Q: What does HSE06 hybrid DFT give for RbCsTe₃ (space group Cmc2₁)?
A: The formation energy per atom is -0.84 eV atom⁻¹.